CdZnTe2 (I-42d) / revPBE+D3(BJ) / volume 30.9 Å³/atom
gadolinium monoxide (No. 216), (110) slab, film 7.6 angstroms in thickness / PBE (remark: not the ground state) / surface energy 0.43 J/m2
Mo3Ir (Pm-3n), Ni substituting for Ir, 1 in 8 / PBEsol / lattice constant a 4.930 Å / mean distance from the doped site to its 12 nearest neighbours 2.710 Å / change in volume per atom -0.760 %
Rb2GeS3 (No. 12), point defect Br_S (site 1 of 3), x_Br = 16.7% / r2SCAN / net spin moment of the cell 1 μB / largest spin moment on one atom 0.178 μB
TiWO4 (titanium tungsten oxide) (No. 119), (100) slab, film 7.8 angstroms in thickness / PBEsol / density of states within about 0.2 eV of the Fermi level 0.131 states/eV per atom
ordered Si0.625Ge0.375 (No. 215) / PBEsol / shear modulus (Hill average) 57.29 GPa / Young's modulus (Hill average) 140.2 GPa / energy of mixing from Si and Ge in the Fd-3m structure 20.11 meV/atom / Poisson's ratio (Hill average) 0.224 / Vickers hardness (empirical estimate) 8.651 GPa / longitudinal speed of sound in a polycrystal 6.758 km/s
B3PAsSb (P3m1), (11-20) surface, 6.8 Å film / PBE0@PBE / theoretical smallest direct gap 1.940 eV
GaAlSb2 (R3m), Ge substituting for Ga, 1 in 7 / PBE / substitution energy 0.97 eV